Q: What does optB88-vdW//rev-vdW-DF2 give for the reaction Hf(MeCp)(NH)* → Hf(MeCp)N* + H* on Hf/N-terminated HfN(100) (remark: this method puts whole depositions too far uphill)?
A: The reaction energy at infinite separation of the adsorbed species is 0.40 eV.

Task: estimate the r²SCAN+rVV10 result for polar orthorhombic (Pca21) Hf0.5Zr0.5O2 ((011) film at 0% biaxial strain, one quasi-random Hf16Zr16O64 cell, uniform polarization reversal with the polar and spacer layers swapping roles) (remark: this method missed its lab check; real films switch at far lower fields).
Answer: homogeneous-switching coercive field from the path's steepest slope, forward 14.7 MV/cm and homogeneous-switching coercive field from the path's steepest slope, backward 14.6 MV/cm

Task: estimate the PBEsol (partly with r²SCAN force constants) + T-matrix and Boltzmann transport result for the Ir$_{Ga}$ defect in zincblende gallium(III) arsenide (F$\bar{4}$3m, cubic) (charge state +1, 1 unpaired electron, free-carrier scattering neglected, defect concentration 1 × 10²⁰ cm⁻³) (remark: the same calculation in r2SCAN missed its lab check on dopants that give free carriers; the defect's scattering is probably a little low; leaves out scattering by the defect's spin or reorientation; rough, as its electronic state depends on the k-points).
Answer: drop in κ$_{lat}$ at T = 300 K 59 % and 300 K thermal resistivity rise due to defects 40 m K/kW

Q: What does DFT-LDA give for In-doped m-ZrO$_2$ (P21/c), 6.25 cat% In, with 1.56% compensating O vacancies (Zr$_{30}$In$_2$O$_{63}$ SQS supercell, one configuration, matched to the polar phase's (001) plane at 0% biaxial strain, own lowest-energy orientation) (remark: not checked against measurements)?
A: The energy relative to the polar orthorhombic Pca2_1 film is -31.3 meV per formula unit.

Task: estimate the ωB97M-V//r²SCAN+rVV10 result for the reaction Mn* + 2 Cl* + Hacnac(g) → Mn vacancy + MnCl(acnac)(g) + HCl(g) (acnac = 4-iminopent-2-en-2-olate) at a top Mn atom (originally bonded to 5 Cl) on MnCl$_2$ surface with (10$\bar{1}$4) orientation (cell area 1.58 nm²) (remark: r2SCAN+rVV10 missed its lab check on which materials etch).
Answer: overall reaction energy per atom removed 2.98 eV

Q: What does self-consistent HSE06 on r²SCAN+rVV10 geometries give for a ferroelectric Pca2_1 ZrO$_2$(001) film sandwiched between Mo-terminated MoN(0001) electrodes under short-circuit conditions (monodomain ferroelectric 8 cation layers thick, NiAs-phase MoN strained to be commensurate with it, sharp interfaces, zero of polarization at cubic fluorite) (remark: the same calculation in HSE06 missed its lab check; the electrode is strained by up to 7.6%; a hybrid is unreliable in the metal)?
A: The electron barrier height for polarization directed away from the interface is 1.49 eV, the φ$_{Bn}$ at the interface where P points from the film into the electrode is 2.46 eV, the Φ$_p$ (P pointing away from the interface) is 4.05 eV and the hole barrier height for polarization directed toward the interface is 3.09 eV.

Q: What does r²SCAN-D4/SMD//B3LYP-D4 give for Ge–O bond cleavage by H$_3$PO$_4$ in the germanium silicate cluster model GeF$_3$-OSi(OH)$_3$ in aqueous solution (extra explicit waters: 3, etchant: 1 M, mechanism: associative) (remark: this method missed its lab check)?
A: The Gibbs free energy barrier at 25 °C (largest rise from the reactants or any preceding minimum) is 54.5 kJ mol⁻¹ and the per-bond log10 TST rate (rate in s⁻¹) for 1 M etchant at T = 25 °C is 3.2.

Task: estimate the G0W0@ωB97X-D3(BJ)//ωB97X-D3(BJ) result for gaseous MnCp2 (name: bis(cyclopentadienyl)manganese) (remark: not checked against measurements; a ground state's spin is unsure).
Answer: electron binding energy of occupied level 13, numbered downward from the highest with degenerate levels taken together 22.4 eV and electron binding energy of occupied level 14, numbered downward from the highest with degenerate levels taken together 26.9 eV

Task: estimate the r²SCAN-D4/SMD//B3LYP-D4 result for the H$_3$PO$_4$-induced splitting of the Si–N bond in a water-solvated silicon nitride cluster (SiF$_3$-NHSi(NH$_2$)$_3$) (3 additional explicit water molecules, 1 M etchant, associative mechanism, second alternative to the lowest pathway found) (remark: this method missed its lab check; ωB97M-V's Si-N barriers are far below those from measured etch rates).
Answer: Gibbs free energy barrier at 25 °C (largest rise from the reactants or any preceding minimum) 38.3 kJ mol⁻¹

Q: What does HSE give for Cu on Ge's site in diamond-cubic Ge (Fd-3m) (at the measured lattice, charge -2, spin 1/2, about Cs symmetry, nucleus: Ge with 1 Cu at 2.30 Å and 3 Ge at 2.43 to 2.47 Å, 3.73 Å from the atom with the most spin, mean of 2 alike) (remark: probably depends on the cell's size; sensitive to the k-mesh; the isotropic part lacks core polarization)?
A: The ⁷³Ge A-tensor principal component with the smallest absolute value is -18.7 MHz, the principal HFCC A(⁷³Ge), intermediate in magnitude is -19.3 MHz and the largest-magnitude principal value of the ⁷³Ge hyperfine tensor is -26.1 MHz.

Q: What does BEEF-vdW on rev-vdW-DF2 geometries give for an ordered monolayer of the carboxylic acid C13H26O2 (R-COOH → RCOO* + H*, R = dodecyl, H* on a surface anion) on pristine AlN(10$\bar{1}$0) (areal density 2.59 nm⁻², 2-molecule supercell) (remark: not checked against measurements)?
A: The average reaction energy per adsorbate (uncoated surface and gas as reference, negative = favourable) is -5.03 eV.

Q: What does r²SCAN+rVV10 give for a single In adatom on the clean (0001) surface of α-quartz SiO$_2$, reconstructed into siloxane bridges?
A: The nearest-neighbour distance to O at the preferred adsorption site is 3.05 Å, the adsorption height at the most stable site, measured from the clean surface's topmost atom is 2.59 Å, the net atomic charge from Bader analysis at the most stable site is 0.08 e and the abs(μ$_{spin}$) on the adatom (Hirshfeld, lowest site) is 0.84 μ_B.

Task: estimate the r²SCAN+rVV10 on rev-vdW-DF2 geometries result for an ordered monolayer of the phosphonic acid C8H19O3P (R-PO(OH)2 → RPO3H* + H*, R = octyl, H* on a surface anion) on adsorbate-free rutile-type GeO$_2$(110) (remark: this kind of calculation missed its lab check; sensitive to the slab's thickness; at one density or more, not every molecule is bonded to the surface; at one density or more, a proton has passed between the heads, so the equation gives their average form).
Answer: coverage Γ of lowest E per molecule (tested at 2.8, 3.74 and 4.2) 2.80 molecules/nm²

Task: estimate the ωB97X-D3(BJ) result for gaseous Fe(CO)4(PMe3)⁻ (doublet, in loosely held pieces, anion of: tetracarbonyl(trimethylphosphine)iron).
Answer: q$_{Hirshfeld}$(Fe) -0.15 e and Hirshfeld atomic spin population of iron 0.83

Task: estimate the r²SCAN+rVV10 result for the band of the rock of CH3 bonded to Si (mixed with the antisymmetric Si-C stretch of CH3 bonded to Si; the 2nd highest in wavenumber of 3 such; one mode per cell) at the reacting site after the step SiMe3Cl → SiMe3* + Cl* on Si(100)-p(2×2) (clean, buckled dimers) (simulation cell of 1.2 nm²) (remark: not checked against measurements; the product may have lower forms).
Answer: IR band intensity per simulation cell (electric field along the surface normal) 0.9 km/mol

Task: estimate the DD-PBE0 on HSE06 geometries result for Nb on Zr's site next to Y on Zr's site in monoclinic ZrO2 (P21/c) (charge -1, spin 1/2, about C1 symmetry, nucleus: Nb with 7 O at 2.01 to 2.28 Å, part of the defect and with the most spin) (remark: not checked against measurements; the sign means little, as η is near 1).
Answer: nuclear quadrupole coupling constant for niobium-93 -112 MHz

Task: estimate the LAK on r²SCAN geometries result for a Ga atom (neighbours O at 1.83, 1.85, 1.88 and 1.93 Å; nearest metal Zn at 2.92 Å; 3.78 Å from the defect) at an O vacancy (charge +1; the missing O was bonded to 3 Ga; nearest metals Ga at 1.6 Å, Ga at 2.1 Å, Ga at 2.2 Å, Ga at 3.1 Å and Zn at 3.3 Å) in amorphous gallium zinc oxide with an atomic Ga:Zn ratio of 2:1 (remark: a learned potential made the glass; this form is never the stable one in HSE06).
Answer: N$_s$↑ − N$_s$↓ in the atom's PAW sphere 0.002 electrons, n$_p$↑ − n$_p$↓ within the atomic PAW sphere 0.004 electrons and n$_d$↑ − n$_d$↓ in the atom's PAW sphere 0.001 electrons

Task: estimate the ωB97M-V//ωB97X-D3(BJ) result for the gas-phase dissociative electron attachment e⁻ + GaMe2(iPr-amd) → GaMe(iPr-amd) + CH3⁻ (iPr-amd: N,N'-diisopropylacetamidinato) (remark: not checked against measurements).
Answer: thermochemical threshold at 0 K 3.31 eV

Q: What does r²SCAN with HSE06 band edges give for the Ir$_{Zn}$ defect in MgSe$_8$Zn$_7$ (F$\bar{4}$3m, cubic) (ordered alloy, Wyckoff position 4b, coordinated by 4 Se at an average distance of 2.47 Å) (remark: spin-orbit coupling matters here, and is left out; less sure for a partly filled d or f shell; the host's gap may be too narrow)?
A: The double donor level (2+/+) above E$_v$ is 0.39 eV, the double donor level (2+/+) below E$_c$ is 2.11 eV, the donor level (+/0) above E$_v$ is 0.84 eV, the donor level (+/0) below E$_c$ is 1.66 eV, the acceptor level (0/-) above E$_v$ is 2.26 eV and the acceptor level (0/-) below E$_c$ is 0.23 eV.

Q: What does PBEsol ΔSCF on HSE06 geometries give for a Si atom (bonded to 1 H at 1.44 Å and 3 O at 1.59 to 1.60 Å; bonded to the added H; 1.9 Å into the amorphous SiO2 from the interface) at an N vacancy with added 2 H (charge 0; spin moment 1 μB; 0.3 Å into the amorphous SiO2 from the interface) in a stack of SiO$_2$/GaN(1$\bar{1}$00) (remark: atoms' shifts narrowly missed their lab check; one small model of the interface; atoms move off their sites; a lower structure may be missing; the frozen core made Si's shifts 12% too large in test molecules)?
A: The Si 2p core-level shift in the initial-state approximation, with respect to the same atom in the absence of the defect is -0.36 eV and the final-state term of ΔE$_B$(Si 2p) relative to the same atom in the defect-free model is 0.09 eV.

Q: What does r²SCAN on HSE06 geometries give for As on Si's site next to Si on C's site in 4H-SiC (P63mc) (4H polytype, charge 0, spin 1/2, on the hexagonal site of C and the quasi-cubic site of Si, about Cs symmetry, nucleus: C with 4 Si at 1.87 to 1.90 Å, 3.38 Å from the atom with the most spin) (remark: this charge is never the stable one; in a test radical the isotropic part was over 25% off the all-electron value)?
A: The ¹³C Fermi contact term a is 30.2 MHz and the dipolar ¹³C hyperfine coupling constant T (A∥ = a$_{iso}$ + 2T) is 0.42 MHz.

Q: What does r²SCAN give for an O atom (bonded to 3 In and 1 Zn; to 4 In without the defect; 2.86 Å from the defect) at interstitial H (charge +1; as a hydroxyl; nearest metals Zn at 2.3 Å, In at 2.7 Å, Zn at 2.8 Å, In at 2.9 Å and Zn at 3.0 Å) in amorphous indium zinc oxide with an atomic In:Zn ratio of 1:2 (remark: not checked against measurements; a learned potential made the glass; includes a lasting rearrangement of the glass; without the cell's charged background, about 0.2 eV higher per unit of positive charge; with the core hole its sign may differ)?
A: The O 1s XPS binding energy shift (initial-state approximation) referenced to the mean of all O sites in the defect-free film is 0.04 eV and the change in the atom's initial-state O 1s binding energy on introducing the defect is -0.07 eV.

Q: What does PBE0-D3(BJ)/SMD//B3LYP-D4 give for the breaking of the Si–N bond by an aqueous H$_2$PO$_4$⁻ ion in a Si(OSiH$_3$)(NH$_2$)$_2$-NHSiH$_3$ cluster representing silicon oxynitride (extra explicit waters: 3, etchant: 1 M, mechanism: associative) (remark: this method missed its lab check)?
A: The ΔG$_{PC}$ relative to isolated reactants (T = 25 °C) is -25.6 kJ mol⁻¹.

Task: estimate the HSE result for the Ti$_{Mg}$ defect in CdMg$_3$Te$_4$ (P$\bar{4}$3m, cubic) (ordered alloy) (remark: this method missed its lab check on levels).
Answer: spectral width of the emission at T = 300 K (e⁻ capture, initial q = +1) 0.31 eV

Task: estimate the r²SCAN result for an isolated 1.09 nm thick (111) slab of triniobium aluminide (Nb$_3$Al) (Pm$\bar{3}$n, cubic) (15 atomic planes thick, aluminum outermost on each side) (remark: not checked against measurements).
Answer: excess energy with respect to bulk at 0 K with metallic aluminum as the reference for surplus atoms 0.389 eV/atom and surface energy per nominal area at 0 K (excess atoms referenced to Al metal) 1.92 J m⁻²

Q: What does rev-vdW-DF2 give for the conversion of adsorbed 1,3-cyclohexadiene into cyclo[CH$_2$CHCHCHCHCH]* and H* on Mo(110) precovered with 1.8 CH$_2$CHCHCH$_2$/nm² (1.12 nm² cell, chd: 1,3-cyclohexadiene) (remark: this method missed its lab check on clean surfaces' barriers; the layer has a lower arrangement that the search missed; any barrier to entering the layer is left out)?
A: The E$_{TS}$ relative to the gas-phase reactant is -2.21 eV.

Task: estimate the HISS result for F on O's site in amorphous InGaZnO4 (at an O site originally bonded to Ga at 1.86 Å, Zn at 1.97 Å, In at 2.21 Å) (remark: a learned potential made the glass; not checked against measurements; one site in one model; one of its charges may have a lower form; includes a lasting rearrangement of the glass).
Answer: transition level (+/-) below E$_c$ -0.79 eV

Task: estimate the r²SCAN result for H interstitial near the Al$_2$O$_3$–Ge(001) interface (0.3 Å into the Ge from interface 2, the lower (001) face of Ge against Al2O3, bonded to 1 O at charge +1, bonded to 1 O at charge -1, Fermi level at the VBM of Ge, against H2 molecules) (remark: one site in one model; the H stays a proton, with its electrons on the stack's own atoms; its depth differs with its charge; not checked against measurements).
Answer: formation energy (q = -1) 0.05 eV

Q: What does PBEsol with a finer k-mesh on r²SCAN+rVV10 geometries give for a ferroelectric Pca2_1 HfO$_2$(001) film sandwiched between Mo(110) electrodes under short-circuit conditions (8 cation planes thick, bcc Mo strained to fit the film, abrupt single-domain model, polarization counted from cubic fluorite, with 1 O removed for each outermost cation at its top interface) (remark: not checked against measurements; an energy is sensitive to the k-mesh)?
A: The energy of the up-polarized state relative to the down-polarized state is 0.36 J m⁻².

Q: What does r²SCAN+rVV10 give for TiO$_2$-ended tetragonal SrTiO$_3$(001) after HF adsorption at 14.9 per nm² on the bare surface (cell area 1.21 nm²) (remark: a rebuilt layer, which a real surface needn't reach; from a provisional projection)?
A: The mean O–Sr back-bond ICOHP on the unmodified surface (bonds that stay intact, surface O later lifted and bonded to 2 added H) is -0.56 eV and the mean ICOHP of unbroken O–Sr backbonds after surface modification (lifted surface O bound to 2 added H) is -1.19 eV.

Q: What does r²SCAN give for a Ga atom (bonded to 5 O; to 4 O without the defect; 2.52 Å from the defect) at interstitial H (charge -1; as a hydroxyl; nearest metals Ga at 2.3 Å, Ga at 2.5 Å, Ga at 2.5 Å, Zn at 3.0 Å and Zn at 3.5 Å) in amorphous Ga-Zn oxide (Ga:Zn = 1:2) (remark: such values missed their lab check; a learned potential made the glass; metals trap two of the electrons, and in HSE06 such forms are almost never as stable as charge +1)?
A: The ⁷¹Ga quadrupole coupling C_Q (eQV_zz/h) is 20.3 MHz and the quadrupolar asymmetry is 0.87.

Q: What does r²SCAN on r²SCAN+rVV10 geometries give for the reaction Si-OH + CH3OH → Si-OCH3 + H2O of one molecule with one Si-OH bond in amorphous SiO$_2$ network averaging 1/6 OH group per Si atom (model stoichiometry Si$_{36}$O$_{75}$H$_6$) (scission of one typical 1.61 Å bond, first shell of attacked Si: 4 O, of departing O: 1 H + 1 Si, O-centered angle involving this bond 122°) (remark: barely checked against measurements; the glass is a bond-switching model; probably about 0.2 eV too low, to judge by coupled cluster on molecules; the highest of 2 saddles)?
A: The barrier height ΔE‡ relative to the infinitely separated molecule and glass is 1.42 eV and the transition-state energy above the molecule's lowest state beside the bond is 1.21 eV.